Calculated properties

Task: estimate the ωB97M-V//ωB97X-D3(BJ) result for the gas-phase reaction Ru(C2H5)Cp(CO) + SiH(OSiH3)3 → RuH(Si(OSiH3)3)(C2H5)Cp(CO) (second reactant: a molecular model of a hydride; surface modeled: silica).
Answer: κ$_{Eckart}$ (highest TS, 100 °C) 1, κ$_{Eckart}$ (highest TS, 200 °C) 1, κ$_{Eckart}$ (highest TS, 300 °C) 1 and κ$_{Eckart}$ (highest TS, 400 °C) 1

Q: What does r2SCAN give for the recoil ejection of F from the surface of H-passivated Si$_{0.5}$Ge$_{0.5}$(100)-2×1 (one H on every dimer atom) after an uptake of 0.8 HF/nm² (1.22 nm² slab at 0 K, F launched along the outward normal from 0.76 Å below the top atom, 1 bond to substrate Si)?
A: The d(F–Si) for the bond to the surface before the kick is 1.63 Å and the Bader effective charge of the struck fluorine atom before momentum transfer is -0.87 e.

Task: estimate the r2SCAN-D4/SMD//B3LYP-D4 result for the Si(NHSiH$_3$)$_3$-NH$_2$ + NH$_4$⁺/HF$_2$⁻ reaction in water (Si–N cleavage, silicon nitride cluster model) (microsolvated by 3 additional H2O, c(preassociated etchant) = 1 mol/L, associative path) (remark: this method missed its lab check).
Answer: ΔG of the reactant complex vs. separated reactants (25 °C) -7.7 kJ mol⁻¹, activation free energy from the separated reactants to the first transition state (Si–F bond formation) at 25 °C 25.0 kJ mol⁻¹, G$_{rel}$ of the intermediate (adduct, 25 °C, separated reactants as reference) -34.8 kJ mol⁻¹, ΔG(isolated reactants → transition state 2) for cleavage of the Si–N bond at 25 °C -14.3 kJ mol⁻¹ and relative free energy of the product complex (PC) at 25 °C, with the sum of the isolated reactants set to zero -42.3 kJ mol⁻¹

Q: What does RPBE//rev-vdW-DF2 give for the reaction Ru(C6H6)(chd)* → Ru(cyclo[CH2CHCHCHCHCH])(C6H6)* + H* on Ru(0001) precovered with 7.5 O per nm² (1.59 nm² cell, chd: 1,3-cyclohexadiene)?
A: The coverage-induced shift of the transition-state energy from its clean-surface value, both relative to the gas phase is 0.47 eV.

Task: estimate the r2SCAN result for an O atom (bonded to 1 In and 3 Zn; 3.77 Å from the defect) at interstitial H (charge -1; as H on metal; nearest metals Zn at 1.6 Å, Zn at 1.9 Å, In at 2.9 Å, Zn at 3.0 Å and Zn at 3.0 Å) in amorphous indium-zinc oxide (1:3 In:Zn) (remark: not checked against measurements; a learned potential made the glass; usually not the lowest form at this charge; without the cell's charged background, about 0.2 eV higher per unit of positive charge; with the core hole its sign may differ).
Answer: initial-state contribution to the O 1s binding energy shift from the average over O atoms in the defect-free film 0.20 eV and O 1s binding energy shift without final-state effects, relative to the same atom in the absence of the defect 0.08 eV

Task: estimate the dielectric-dependent range-separated hybrid r2SCAN result for intralayer N interstitial in free-standing monolayer 2H-MoTe$_2$ (remark: a charge is only barely stable).
Answer: most stable charge state for E$_F$ at midgap 0.00 e, highest thermodynamically stable charge state 1 e and lower limit of the stable charge-state range -1 e

Task: estimate the HSE06 result for H at an interstitial site adjacent to a substitutional Mg impurity at the Al site (H$_\text{i}$–Mg$_\text{Al}$) in alpha-aluminum(III) oxide (most favourable atomic arrangement for each defect charge) (remark: not checked against measurements).
Answer: change in defect formation energy at -1.5% volumetric strain under hydrostatic deformation, charge state 0 152 meV, change in defect formation energy at +1.5% volumetric strain under hydrostatic deformation, charge state 0 -152 meV, ΔE$_{form}$ (-2% biaxial strain, (001) plane, q = 0) 319 meV, ΔE$_{form}$ (+2% biaxial strain, (001) plane, q = 0) -331 meV, ΔE$_{form}$ (-1% strain, uniaxial stress ∥ [100], q = 0, most stable orientation) 36 meV and ΔE$_{form}$ (+1% strain, uniaxial stress ∥ [100], q = 0, most stable orientation) -92 meV

Q: What does scalar-relativistic r2SCAN give for a pair of neutral He and Rb atoms in vacuum (spin-polarized (unrestricted), lowest state found)?
A: The net number of unpaired electrons at 0.3 Å is 1, the net number of unpaired electrons at 0.35 Å is 1, the net number of unpaired electrons at 0.4 Å is 1, the net number of unpaired electrons at 0.45 Å is 1, the net number of unpaired electrons at 0.5 Å is 1 and the net number of unpaired electrons at 0.6 Å is 1.

Q: What does RPBE on r2SCAN geometries give for a substitutional Cu impurity at the N site (Cu$_\text{N}$) in tetragonal N$_5$Ta$_4$ in I4/m, No. 87 (lowest-energy inequivalent site, rich limits bounded by the elemental phases or spontaneous vacancy formation, competing compounds not considered) (remark: not checked against measurements)?
A: The defect formation energy of dissolved Cu, Ta-rich chemical potentials, bulk Cu reference is 1.65 eV and the defect formation energy of dissolved Cu, N-rich chemical potentials, bulk Cu reference is 3.06 eV.

Task: estimate the ωB97M-V//ωB97X-D3(BJ) result for the gas-phase dissociation WH2Cl4⁻ → WH2Cl3 + Cl⁻ (remark: not checked against measurements; a structure keeps a stray imaginary mode).
Answer: ΔE$_{diss}$(0 K) 2.51 eV

Q: What does HSE06-D3(BJ)//r2SCAN+rVV10 give for the reaction O-H* + Ru(tmm)(CO)3 → O-Ru(CO)3(tmm·H)* (Ru(tmm)(CO)3 = tricarbonyl(trimethylenemethane)ruthenium) on a-TiO$_2$ (4.1 OH/nm²) (1.46 nm² of surface per supercell) (remark: r2SCAN+rVV10 missed its lab check on barriers; one patch of a glass that a learned potential made)?
A: The activation energy from the adsorbed state is 1.25 eV and the energy of the transition state with respect to the separated reactants is 0.22 eV.

Task: estimate the HSE06 (partly with r2SCAN force constants) + T-matrix and Boltzmann transport result for a substitutional Cu impurity at the Al site (Cu$_\text{Al}$) in aluminium antimonide (AlSb) (charge state -2, free-carrier scattering neglected, defect concentration 1 × 10²⁰ cm⁻³) (remark: the same calculation in r2SCAN missed its lab check on dopants that give free carriers; the defect's scattering is probably a little low).
Answer: lattice thermal conductivity κ$_L$ at 200 K 50.1 W/m·K, lattice thermal conductivity κ$_L$ at 400 K 28.2 W/m·K and lattice thermal conductivity κ$_L$ at 600 K 19.5 W/m·K

Task: estimate the r2SCAN+rVV10 result for the noncentrosymmetric orthorhombic Pca2₁ polymorph of HfO$_2$ ((111) film, -1% biaxial strain, homogeneous switching via the tetragonal phase) (remark: not checked against measurements).
Answer: polarisation switching barrier 83.7 meV per formula unit, c-axis spontaneous polarization, half the polarization change on switching 56.0 μC/cm² and P$_s$ (⊥ film plane) 33.0 μC/cm²

Q: What does HSE06 on r2SCAN geometries give for a Ga atom (bonded to 5 O; to 4 O without the defect; 2.44 Å from the defect) at interstitial H (charge -1; as a hydroxyl; nearest metals Ga at 2.4 Å, Zn at 2.6 Å, In at 2.8 Å, Zn at 3.3 Å and Zn at 3.4 Å) in low-density a-InGaZnO$_4$ model with ρ = 4.75 g·cm⁻³ (remark: such values missed their lab check; a learned potential made the glass; metals trap two of the electrons, and in HSE06 such forms are almost never as stable as charge +1; includes a lasting rearrangement of the glass)?
A: The ⁷¹Ga C_Q is -32.1 MHz.

Task: estimate the r2SCAN+rVV10 result for rutile-type TiO$_2$ with 2 substitutional Dy on the Ti sublattice and 1 vacancy on the O sublattice per 12-formula-unit cell (space group P1, lowest-energy configuration sampled, fully relaxed at zero pressure, a ≤ b in the parent rutile frame) (remark: this method missed its lab check; the rutile cell is partly reconstructed; the rutile cell can't hold a distortion that may lower it; the cell is polar, so this may be a frozen ferroelectric's response; undoped rutile TiO2 comes out much too soft).
Answer: soft TO mode frequency for E ∥ a 38 cm⁻¹, frequency of the b-polarised soft phonon 38 cm⁻¹, soft-mode frequency along the c axis 93 cm⁻¹, soft-mode dielectric strength normalised to the sum over all polar phonons (E ∥ a) 0.10, relative contribution of the soft mode to the lattice dielectric constant along b 0.22 and c-axis soft-mode contribution normalized to the c-axis ionic dielectric constant 0.13

Task: estimate the r2SCAN result for an O atom (bonded to 2 In and 1 Ga at 1.85 to 2.14 Å) in a-In–Ga–Zn–O with cation ratio In:Ga:Zn = 2:2:1 (defect-free, melt-quenched sample 7) (remark: such values missed their lab check; a learned potential made the glass).
Answer: oxygen-17 quadrupolar coupling C_Q 6.24 MHz and EFG tensor asymmetry 0.21